Simulation summary

[the RPA on formation and cohesion (on r2SCAN's orbitals)] Y4PdPt (Pmc21): E_f (RPA) = -0.80 eV per atom, atomisation energy per atom within the random phase approximation (RPA) = 5.17 eV per atom
[DFT (r2SCAN)] CaSc2O4 (Fd-3m): rigidity modulus = 52 GPa, Young's modulus = 139 GPa
[hybrid DFT (HSE06)] Ca2PdRhF8 (C2/m): net spin moment = 0.00 μB/atom
[r2SCAN+rVV10] MoMnSb2 (P21/m): site magnetic moment (max.) = 3.86 μ_B, saturation magnetization = 0.00 T, abs(P(EF)) = 0.00 %, ferromagnetic stabilization energy relative to the lowest competing magnetic order = -77 meV per magnetic atom
[DFT (r2SCAN)] Tb3FeCr2Te4 (P4mm): theoretical density = 7.82 g/cm³, decomposition energy ΔEd (compound minus competing phases) = 448 meV atom⁻¹, N(EF) = 0.36 per eV per atom
[r2SCAN+rVV10] InHfPSe6 (P-1): theoretical density = 5.49 g/cm³, decomposition energy ΔEd (compound minus competing phases) = 48 meV atom⁻¹, cohesive energy per atom = 3.95 eV per atom
[DFT (r2SCAN)] tricobalt tetraselenide (Co3Se4) (Cmce): site magnetic moment (max.) = 1.12 μ_B, saturation magnetization = 0.28 T, abs(P(EF)) = 21 %, ferromagnetic stabilization energy relative to the lowest competing magnetic order = 13 meV per magnetic atom
[DFT (r2SCAN)] Ga2Ge3N4 (P1): mean atomic volume = 13.8 Å³ per atom
[r2SCAN+rVV10] Zr3CO4 (Pnma): theoretical density = 6.53 g/cm³, decomposition energy ΔEd (compound minus competing phases) = 216 meV atom⁻¹, cohesive energy per atom = 7.52 eV per atom
[DFT (r2SCAN)] La2Mn3ZnGe4 (P-4m2): site magnetic moment (max.) = 3.72 μ_B, saturation magnetization = 0.00 T, abs(P(EF)) = 0.00 %, ferromagnetic stabilization energy relative to the lowest competing magnetic order = -71 meV per magnetic atom
[DFT (r2SCAN)] SrCoMnN2 (C2/m): mean atomic volume = 15.7 Å³ per atom
[DFT (r2SCAN)] MnInGaAlO6 (Pna21): mean atomic volume = 10.8 Å³ per atom